Q: What does optB86b-vdW on r2SCAN geometries give for vacancy-mediated Ir diffusion in Ni3Si (Pm-3m) (at a Ni lattice site with a paired Ni vacancy, rich limits bounded by the pure elements or by spontaneously forming vacancies, no competing compounds included) (remark: the same calculation in r2SCAN missed its lab check; diffusion in real samples may be far faster)?
A: The diffusion activation energy at the equilibrium vacancy concentration under Ni-rich conditions is 2.62 eV and the diffusion activation energy at the equilibrium vacancy concentration under Si-rich conditions is 2.02 eV.

Task: estimate the r2SCAN+rVV10 result for a bilayer of α-In2Se3-type In2S3 (fourfold side up) on α-In2Se3-type In2S3 (fourfold side down) in AbBcA AcBbA stacking (biaxial strain of +2%, stacking sequence read from the bottom up, capital letters denote anions) (remark: not checked against measurements).
Answer: E_tot − E_tot(AbBcA BaCcB stacking) 106.25 meV per unit cell and d_int (distance between the layers' facing atomic planes) 3.808 angstrom

Q: What does HSE06 give for Si_Zr-Ge_Zr in m-ZrO2 (minimum-energy configuration at every charge state) (remark: not checked against measurements)?
A: The formation enthalpy change ΔHf of the defect (q = -2, EF = E_VBM) at -1.5% hydrostatic volumetric strain is 271 meV, the formation enthalpy change ΔHf of the defect (q = -2, EF = E_VBM) at +1.5% hydrostatic volumetric strain is -227 meV, the formation energy at -2% (001) biaxial strain relative to the unstrained crystal, charge state -2, Fermi level at the valence band maximum is 105 meV, the formation energy at +2% (001) biaxial strain relative to the unstrained crystal, charge state -2, Fermi level at the valence band maximum is -265 meV, the formation energy relative to the unstrained crystal at -1% strain under [100] uniaxial stress, charge -2, Fermi energy at the valence band edge is 126 meV and the formation energy relative to the unstrained crystal at +1% strain under [100] uniaxial stress, charge -2, Fermi energy at the valence band edge is -122 meV.

Q: What does HSE06 on r2SCAN geometries give for Si-substituted BAs (F-43m, 1.56% Si occupancy on the B site, 5.7×10²⁰ cm⁻³) (regularly spaced neutral dopants, constrained to the pristine r2SCAN cell, no SO coupling) (remark: not checked against measurements)?
A: The band velocity at EF normalised to the undoped value after correction for band folding by the dopant array is 0.99, the Bloch character of the unfolded band at the Fermi energy is 95 %, the fraction of the band's weight on silicon at the Fermi surface is 3.2 % and the projected weight of the undoped band on the atom to be replaced, at the Fermi surface is 0.7 %.

Q: What does HSE06+D3(BJ) give for an O monovacancy near the interface of SnO(001) capped with amorphous Al2O3 (at a depth of 1.1 Å in amorphous Al2O3 from interface 1) (remark: one site in one model; one charge is only metastable; this method missed its lab check)?
A: The +1/0 CTL relative to the SnO VBM is -0.71 eV.

Task: estimate the r2SCAN result for a pair of chlorine atoms substituting for ruthenium in off-center positions in Ru (P6_3/mmc) (96-atom supercell, Cl–Cl distance 2.84 Å, site separation 2.71 Å, no common host neighbours, both Cl coordinated by 3 Ru) (remark: this method missed its lab check on indium's pairs in Cu and Ag; may include binding to the vacancy beside Cl).
Answer: binding energy Eb (positive values indicate an attractive interaction) 1.143 eV

Task: estimate the PBEsol (partly with r2SCAN force constants) + T-matrix and Boltzmann transport result for the Fe_B defect in cubic BN (300 K, defect conc. 1E20/cm3, q = -2, 3 unpaired e⁻, relaxation-time approx., excl. free-carrier scattering) (remark: the same calculation in r2SCAN missed its lab check on dopants that give free carriers; the defect's scattering is probably a little low; leaves out scattering by the defect's spin or reorientation; from a small supercell, whose images affect the defect strongly).
Answer: upper cutoff frequency for 50% of the cumulative phonon thermal conductivity 9.4 THz and phonon mean free path Λ corresponding to a normalized cumulative thermal conductivity of 50% 110 nm

Q: What does HSE06 ΔSCF on r2SCAN+rVV10 geometries give for a Cl atom (bonded to Mo, and to La of the surface; accepting 2 H bonds from O) of intact adsorbed MoO2Cl2 on hydroxylated hexagonal La2O3(0001) surface at a coverage of 10.0 OH nm⁻² (coverage = 0.83/nm2) (remark: its lab check passed, but had no case like this; one of several forms of this termination; the surface is metastable, as it has a lower form; partly dissociated, with a bond stretched by over 18%; a bond of the surface opens; a little less sure, as it converged slowly)?
A: The Cl 2p3/2 binding energy (referenced to the vacuum level of the adsorbate-free surface, calibrated to one measured line) is 201.91 eV.

Q: What does r2SCAN-D4/SMD//B3LYP-D4 give for the aqueous cleavage of the Si-Sb bond of SiH2(OH)-SbH2 (a cluster model of antimony-doped silicon) by HF with H3O⁺ (3 additional explicit water molecules, 1 M preassociated etchant, alternative associative pathway, not the lowest path found) (remark: this method missed its lab check)?
A: The Δ‡G at 25 °C (greatest increase from the reactants or any preceding local minimum) is 81.0 kJ mol⁻¹.

Q: What does r2SCAN give for P-substituted zinc blende Al0.75Sc0.25N (4.17% of anion sites) (0 GPa, Al36Sc12P2N46 quasirandom supercell, single configuration) (remark: not checked against measurements)?
A: The energy referenced to the wurtzite polymorph is 101.3 meV per formula unit.

Q: What does HSE06 at r2SCAN's lattice give for Al on Ga's site next to Be on Ga's site in wurtzite GaN (P63mc) (charge 0, Cs symmetry)?
A: The ⟨d(Be–N)⟩ over 3 N neighbors of the defect Be is 1.714 angstrom and the ⟨d(Al–N)⟩ over 4 N neighbors of the defect Al is 1.888 angstrom.

Q: What does PBEsol on rescaled r2SCAN geometries give for a freestanding 0.73-nm-thick (100)-oriented thin film of PtAl (P2_13) (6 atomic layers, Al/Pt termination on both surfaces, each cut 0.92 Å above the next Al/Pt layer, ordered N adlayer on the top surface at 4.2 atoms/nm², T = 300 K, transport along the higher-conductance in-plane <100> direction) (remark: not checked against measurements)?
A: The Sharvin conductance per width GSh/W at a Fermi-level offset of -0.2 eV is 3.21 G₀/nm, the Sharvin conductance per width GSh/W at a Fermi-level offset of -0.1 eV is 3.08 G₀/nm, the Sharvin conductance per width GSh/W at a Fermi-level offset of +0.1 eV is 3.71 G₀/nm and the Sharvin conductance per width GSh/W at a Fermi-level offset of +0.2 eV is 2.91 G₀/nm.

Q: What does ωB97X-D3(BJ) give for the transition state of the gas-phase ligand exchange MoH2(EtCp)2 + AlH3 → MoH3(EtCp) + AlH2(EtCp) (S = 0 pathway, step 1 of 2)?
A: The magnitude of the imaginary wavenumber is 378 cm^-1, the length of the additional Mo-Al bond between the two reactants is 3.07 angstrom, the Mayer bond order for the additional inter-reactant Mo-Al bond is 0.22 and the Hirshfeld group charge Q of the atoms originating from the first reactant is 0.25 e.

Q: What does RPBE//rev-vdW-DF2 give for SiH3SiH2/Mo(110) with 2.3 acac nm⁻² preadsorbed (1.75 nm² cell, acac: acetylacetonate) (remark: the same calculation in rev-vdW-DF2 missed its lab check on clean surfaces; an adsorbed state may be short-lived; the layer has a lower arrangement that the search missed)?
A: The ΔE_form (ref. SiH4(g) and H2(g)) is -0.87 eV.

Q: What does transition-state theory with Eckart tunneling on ωB97M-V//ωB97X-D3(BJ) give for the oxidative addition RhCl3(g) + H2S(g) → RhH(SH)Cl3(g) (remark: this method missed its lab check on rates; a ground state's spin is unsure; needs a change of spin, so may be far slower; another path, which needs no crossing of spins, may set the rate; may be far slower at low pressure)?
A: The common logarithm of the high-pressure-limit reaction probability per collision at 100 °C on the triplet potential energy surface is -8.6, the common logarithm of the high-pressure-limit reaction probability per collision at 200 °C on the triplet potential energy surface is -7.6, the common logarithm of the high-pressure-limit reaction probability per collision at 300 °C on the triplet potential energy surface is -6.9 and the common logarithm of the high-pressure-limit reaction probability per collision at 400 °C on the triplet potential energy surface is -6.3.

Q: What does HSE06-D3(BJ)//r2SCAN+rVV10 give for the reaction O-H* + (O)2Ta(NMe2)3* → (O)3Ta(NMe2)2* + HNMe2 (later ligand exchange; following O-H* + Ta(NMe2)5 → O-Ta(NMe2)4* + HNMe2 and then O-H* + O-Ta(NMe2)4* → (O)2Ta(NMe2)3* + HNMe2; the grafted Ta is bonded to two O and one OH of the surface) on hydroxylated α-Al2O3(0001) slab carrying 15.3 bridging OH groups per square nanometre (1.37 nm² surface cell) (remark: r2SCAN+rVV10 missed its lab check on barriers; the path ends above the lowest product, and the step's own rise may be far lower)?
A: The overall barrier Eb (biggest climb from any state to a downstream state, up to and including desorption) is 1.94 eV.